[HSE06] caesium hexafluorohafnate (space group P-3m1, trigonal): formation energy = -3.58 eV per atom